Calculated properties

Within r²SCAN+rVV10, a surface O atom (bonded to Si, and to Hf of the adsorbate; accepting an H bond from O; 0.4 Å below the adsorbate-free surface's top heavy atom) beside reacted Hf(NEtMe)4 (turned into C12H33HfN4 (with H from the slab, on O)) on amorphous SiO2 surface at a coverage of 4.1 OH per nm² (surface coverage 0.69 nm⁻²) (remark: one small patch, and a learned potential made the glass; the surface is metastable, as it has a lower form; other products may be lower) is found to have a length of the O–Si bond of 1.59 Å, a substrate–adsorbate bond distance d(O–Hf) of 2.22 Å and a hydrogen-bond distance to the H of the donor O–H group of 1.54 Å.